| compound | space group | system | theory | remark | result |
|---|---|---|---|---|---|
| ZnIn2 | I4/mcm | Cd substituting for Zn, 12.5% Cd | DFT (PBEsol) | doubtful: the k-mesh, or the interpolation on it, may be too coarse | lattice constant a 7.075 Å; lattice constant c 5.252 Å; mean distance from the doped site to its 2 nearest neighbours 2.711 Å |
| Zn2MgO3 | Imm2, no. 44 | substitutional Mn impurity at the Zn site, 25% Mn | DFT (r2SCAN) | - | net spin moment of the cell 5 μB; largest spin moment on one atom 4.410 μB |
| GeSi3C3Sn | Cm, no. 8 | neutral Ge vacancy defect, 32-atom cell | DFT (LDA) | - | density of states within about 0.4 eV of the Fermi level 0.108 states/eV per atom |
| Ga2CoRu(110) | P4/mmm, no. 123 | 6.2 Å film | DFT (LDA) | - | work function 5.11 eV |
| Cs2HfI6 | Fm-3m | neutral Cs vacancy, 36-atom cell, from the pure elements | revPBE | doubtful: it includes the strain energy of another functional's geometry | formation energy 4.37 eV |
| OsS2 | Pnnm | (100) surface, 18.0 Å film | DFT (r2SCAN) | - | mean distance to the nearest neighbour 2.279 Å; distance between the film's outermost nuclei 17.66 Å; shortest distance between two atoms 2.140 Å |
| tantalum diantimonide(001) | C2/m, no. 12 | 21.4 Å film | DFT (PBEsol) | - | surface energy 1.82 J/m² |
| In2PtSr(001) | Cmcm, no. 63 | 3.9 Å film | WC | doubtful | density of states within about 0.2 eV of the Fermi level 1.147 states/eV per atom |